Calculated properties

According to B2GP-PLYP-D3(BJ)//ωB97X-D3(BJ), dissociative electron ionisation of isolated InCl(NH3) (products: InCl, NH3⁺, 2 e⁻) (remark: not checked against measurements) has a thermochemical threshold energy at 0 K of 10.49 eV.
According to r2SCAN+rVV10 on rescaled rev-vdW-DF2 geometries, Mo(110) with one Mo atom 2.1 Å below the surface replaced by Pt (remark: the same calculation in rev-vdW-DF2 missed its lab check on pure metals) has a substitution energy (Pt taken from solid Pt, Mo returned to solid Mo) of 0.37 eV and a segregation energy (from the like site 4.4 Å deep, negative if this site is favored) of 0.04 eV.
According to r2SCAN on HSE06 geometries, an interstitial Os atom in diamond cubic Si [Fd-3m] (charge 0, spin 1, about Td symmetry, nucleus: Si with 4 Si at 2.35 to 2.36 Å, 4.51 Å from the atom with the most spin, mean of 12 alike) (remark: the isotropic part lacks core polarization) has an isotropic ²⁹Si hyperfine coupling a of -12.4 MHz and an axial ²⁹Si hyperfine coupling b (A∥ = a + 2b) of -0.83 MHz.
At the transition-state theory on r2SCAN+rVV10 level, (benzene)(1,3-cyclohexadiene)ruthenium adsorbed on a full inhibitor layer of acetic acid (bound by AcOH + OH* → C2H3O2* + H2O; 0.7 per nm²) on methylated amorphous SiO2 (a model of SiOCH), with 2.8 Si-CH3 and 1.4 OH per nm² (1.45 nm² cell) (remark: not checked against measurements; one patch of a glass that a learned potential made; the slab may have a lower form; with estimated vibrations) shows a log10 of the rate constant of molecular desorption in s⁻¹ (150 °C) of 12.0.
At the harmonic transition-state theory on rev-vdW-DF2 level, the surface reaction AlH(CH3)2Cl_ads → AlH(CH3)2_ads + Cl_ads on Al3Sc(111), Al/Sc termination (remark: this method missed its lab check on barriers; no saddle, as the path falls straight to the products) shows a log10 of the forward rate constant in s⁻¹ (200 °C) of 10.5, a log10 of the forward rate constant in s⁻¹ (300 °C) of 10.7, a log10 of the forward rate constant in s⁻¹ (400 °C) of 10.9 and a log10 of the backward rate constant in s⁻¹ (300 °C, per site at unit coverages) of 9.7.
According to r2SCAN-D4//ωB97X-D3(BJ), the gas-phase ion-pair dissociation e⁻ + BHCl → BH⁺ + Cl⁻ + e⁻ (remark: not checked against measurements) has a thermochemical threshold energy at 0 K of 10.76 eV.
At the r²SCAN level, an O atom (bonded to 1 In, 2 Ga and 1 Zn; 2.88 Å from the defect) at an O vacancy holding one H (charge +1; as H on metal; the missing O was bonded to 2 In, 1 Ga and 1 Zn; nearest metals In at 2.0 Å, Zn at 2.1 Å, Ga at 2.2 Å, In at 2.8 Å and Zn at 3.2 Å) in am-InGaZnO4 (remark: not checked against measurements; a learned potential made the glass; without the cell's charged background, about 0.2 eV higher per unit of positive charge; with the core hole its sign may differ) shows an initial-state O 1s binding-energy shift (relative to its element's mean in the defect-free film) of 0.13 eV and an initial-state O 1s binding-energy shift (relative to the same atom without the defect) of 0.24 eV.
According to PBEsol, the band of the rock of CH3 bonded to N (the 2nd highest in wavenumber of 3 such; one mode per cell) at the reacting site after the step SiMe3(NMe2) → SiMe3* + NMe2* on α-Al2O3(0001) surface without adsorbates (lateral cell size 1.4 nm²) (remark: such values missed their lab check in r2SCAN+rVV10; the product may have lower forms) has a harmonic wavenumber of 1109 cm-1.
According to r²SCAN, F segregant at the Ta-terminated Rh(111)/WC-type TaN(0001) coincidence interface (solute on an Rh site 1.3 Å from the interface, one per 1.00 nm², 16:13 cell match, 13.9° rotation, TaN strain 1.5% and 1.5%) (remark: not checked against measurements; an idealized interface, with no sites tried inside the TaN) has a segregation energy from a substitutional site in bulk Rh (negative if bound) of -1.57 eV.
According to PBEsol on r2SCAN geometries, Co migration by the vacancy mechanism in TaN [P-6m2] (on Ta's site, paired with a vacancy of Ta, rich limits set by the pure elements or spontaneous vacancies, ignoring other compounds) (remark: the same calculation in r2SCAN missed its lab check; diffusion in real samples may be far faster) has an activation energy of diffusion with equilibrium vacancies (Ta-rich) of 6.28 eV and an activation energy of diffusion with equilibrium vacancies (N-rich) of 3.61 eV.
According to harmonic transition-state theory on RPBE//rev-vdW-DF2, loss of one H atom from adsorbed CH2CH to the surface, forming CH2C* and H*, on Si-terminated Mo5Si3(110) (remark: the barrier may be too low, as DFT didn't follow the whole path) has a log10 of the forward rate constant in s⁻¹ (200 °C) of 5.2, a log10 of the forward rate constant in s⁻¹ (300 °C) of 6.5, a log10 of the forward rate constant in s⁻¹ (400 °C) of 7.5 and a log10 of the backward rate constant in s⁻¹ (300 °C, per site at unit coverages) of 3.9.
At the r²SCAN level, an In atom (bonded to 6 O; 3.61 Å from the defect) at interstitial H (charge -1; as H on metal; nearest metals In at 1.8 Å, In at 2.2 Å, In at 2.8 Å, In at 3.4 Å and In at 3.5 Å) in am-In2O3 (remark: not checked against measurements; a learned potential made the glass; usually not the lowest form at this charge; without the cell's charged background, about 0.2 eV higher per unit of positive charge; with the core hole its sign may differ) shows an initial-state In 1s binding-energy shift (relative to its element's mean in the defect-free film) of -0.36 eV and an initial-state In 1s binding-energy shift (relative to the same atom without the defect) of -0.17 eV.